First-principles data

According to rev-vdW-DF2 on r²SCAN+rVV10 geometries, one Xe atom in GeS2 glass (at one cell's bottleneck, in a ring of 12 Ge and 12 S atoms, centred 2.73 Å from the nearest atom of the undisturbed glass, closest contact Xe to S 3.35 Å) (remark: not checked against measurements; a learned potential made the glass; the top is approximate, as no saddle converged) has a barrier to permeation (highest point of the easiest path through the glass, relative to the free gas) of 0.46 eV and a barrier to diffusion (highest point of the easiest path through the glass, relative to the lowest site) of 0.84 eV.